Calculations on TiNiZn (space group Cmcm, no. 63) with DFT-r2SCAN yield a Ti 3d partial density of states at the Fermi level per eV per Ti atom of 0.88, a Ni 3d partial density of states at the Fermi level per eV per Ni atom of 0.25 and a Zn 3d partial density of states at the Fermi level per eV per Zn atom of 0.013.